## pair of neutral K and Pd atoms in vacuum, most stable electronic state found, E = 0 for the dissociated atoms
scalar-relativistic Hartree-Fock results
remark: not checked against measurements
interaction energy at a separation of 0.25 Å: 9182.7 eV
interaction energy at a separation of 0.3 Å: 6132.8 eV
interaction energy at a separation of 0.35 Å: 4177.0 eV
interaction energy at a separation of 0.4 Å: 2912.4 eV
interaction energy at a separation of 0.45 Å: 2101.2 eV
interaction energy at a separation of 0.5 Å: 1554.3 eV

## pair of neutral Xe and Os atoms in vacuum, most stable electronic state found, E = 0 for the dissociated atoms
scalar-relativistic r2SCAN results
remark: not checked against measurements; lacks spin-orbit coupling, which matters here
interaction energy at a separation of 1.2 Å: 140.0 eV
interaction energy at a separation of 1.3 Å: 91.94 eV
interaction energy at a separation of 1.4 Å: 60.31 eV
interaction energy at a separation of 1.5 Å: 39.76 eV
interaction energy at a separation of 1.6 Å: 26.32 eV
interaction energy at a separation of 1.8 Å: 11.36 eV

## pair of neutral Mn and Hf atoms in vacuum, most stable electronic state found, E = 0 for the dissociated atoms
scalar-relativistic MP2 results
remark: not checked against measurements
interaction energy at a separation of 0.35 Å: 6591.4 eV
interaction energy at a separation of 0.4 Å: 4461.7 eV
interaction energy at a separation of 0.8 Å: 358.3 eV
interaction energy at a separation of 0.9 Å: 201.4 eV

## pair of neutral K and Ru atoms in vacuum, most stable electronic state found, E = 0 for the dissociated atoms
scalar-relativistic r2SCAN results
remark: not checked against measurements
interaction energy at a separation of 0.6 Å: 856.3 eV
interaction energy at a separation of 0.7 Å: 514.9 eV
interaction energy at a separation of 0.8 Å: 305.0 eV
interaction energy at a separation of 0.9 Å: 182.8 eV
interaction energy at a separation of 1 Å: 113.3 eV
interaction energy at a separation of 1.1 Å: 72.20 eV

## pair of neutral B and Xe atoms in vacuum, most stable electronic state found, E = 0 for the dissociated atoms
scalar-relativistic Hartree-Fock results
remark: not checked against measurements
interaction energy at a separation of 0.15 Å: 8909.7 eV
interaction energy at a separation of 0.2 Å: 5213.6 eV
interaction energy at a separation of 0.25 Å: 3258.9 eV
interaction energy at a separation of 0.3 Å: 2154.1 eV
interaction energy at a separation of 0.35 Å: 1502.7 eV
interaction energy at a separation of 0.4 Å: 1095.2 eV

## pair of neutral Al and Mn atoms in vacuum, most stable electronic state found, E = 0 for the dissociated atoms
scalar-relativistic Hartree-Fock results
remark: not checked against measurements
interaction energy at a separation of 0.15 Å: 11086.4 eV
interaction energy at a separation of 0.2 Å: 6330.6 eV
interaction energy at a separation of 0.25 Å: 4019.9 eV
interaction energy at a separation of 0.3 Å: 2710.6 eV
interaction energy at a separation of 0.35 Å: 1831.4 eV
interaction energy at a separation of 0.4 Å: 1273.2 eV

## an isolated pair of neutral Rb and Bi atoms, lowest electronic state found, relative to the separate atoms
scalar-relativistic LDA results
remark: not checked against measurements; lacks spin-orbit coupling, which matters here
interaction energy at a separation of 3 Å: -1.199 eV

## an isolated pair of neutral He and Ti atoms, lowest electronic state found, relative to the separate atoms
scalar-relativistic Hartree-Fock results
remark: not checked against measurements
interaction energy at a separation of 0.6 Å: 78.33 eV
interaction energy at a separation of 0.7 Å: 50.47 eV
interaction energy at a separation of 0.8 Å: 33.91 eV
interaction energy at a separation of 0.9 Å: 23.02 eV
interaction energy at a separation of 1 Å: 15.55 eV
interaction energy at a separation of 1.1 Å: 10.46 eV

## pair of neutral Kr and Pb atoms in vacuum, most stable electronic state found, E = 0 for the dissociated atoms
scalar-relativistic CCSD(T) results
remark: not checked against measurements; lacks spin-orbit coupling, which matters here
interaction energy at a separation of 1.1 Å: 177.9 eV
interaction energy at a separation of 1.2 Å: 119.5 eV
interaction energy at a separation of 1.3 Å: 81.78 eV
interaction energy at a separation of 1.4 Å: 56.70 eV
interaction energy at a separation of 1.5 Å: 39.62 eV
interaction energy at a separation of 1.6 Å: 27.81 eV

## pair of neutral Au and Hg atoms in vacuum, most stable electronic state found, E = 0 for the dissociated atoms
scalar-relativistic MP2 results
remark: not checked against measurements
interaction energy at a separation of 0.45 Å: 8235.8 eV
interaction energy at a separation of 0.9 Å: 605.1 eV
interaction energy at a separation of 1 Å: 381.4 eV
interaction energy at a separation of 1.1 Å: 246.7 eV
interaction energy at a separation of 1.3 Å: 105.2 eV
interaction energy at a separation of 1.4 Å: 69.06 eV

## pair of neutral Si and Sr atoms in vacuum, most stable electronic state found, E = 0 for the dissociated atoms
scalar-relativistic r2SCAN results
remark: not checked against measurements
interaction energy at a separation of 0.2 Å: 9966.0 eV
interaction energy at a separation of 0.25 Å: 6152.9 eV
interaction energy at a separation of 0.3 Å: 4004.9 eV
interaction energy at a separation of 0.35 Å: 2746.6 eV
interaction energy at a separation of 0.4 Å: 1972.9 eV
interaction energy at a separation of 0.45 Å: 1462.8 eV

## homonuclear pair of neutral mercury atoms in isolation, most stable electronic state found, E = 0 for the dissociated atoms
scalar-relativistic ωB97M-V results
remark: not checked against measurements
interaction energy at a separation of 1.6 Å: 33.87 eV
interaction energy at a separation of 1.8 Å: 14.87 eV
interaction energy at a separation of 2 Å: 6.521 eV
interaction energy at a separation of 2.2 Å: 2.852 eV
interaction energy at a separation of 2.4 Å: 1.236 eV
interaction energy at a separation of 2.6 Å: 0.517 eV